Calculated properties

## InGaZnO₄ in a low-density amorphous state at 4.75 g/cm³, In atom (neighbours O at 2.01, 2.02, 2.16 and 2.63 Å; nearest metal Ga at 2.81 Å; 2.08 Å from the defect) at an O vacancy (charge +1; the missing O was bonded to 2 In and 1 Ga; nearest metals Ga at 1.8 Å, In at 2.1 Å, Zn at 3.3 Å, In at 3.5 Å and In at 3.7 Å)
LAK on r2SCAN geometries results
remark: a learned potential made the glass; this form is never the stable one in HSE06
s-orbital spin population in the atom's PAW sphere: 0.042 electrons
p contribution to the atom's net spin in its projector augmented-wave (PAW) sphere: 0.061 electrons
d spin density integrated over the atom's PAW sphere: 0.011 electrons